compound & space group & method & remark & energy of mixing from HfSi3O8 and HfSn3O8 in the C2 structure [meV/atom] \\
\hline
HfSn2SiO8 & C2, monoclinic & r2SCAN+rVV10 & doubtful: it includes the strain energy of another functional's geometry & 10.97 \\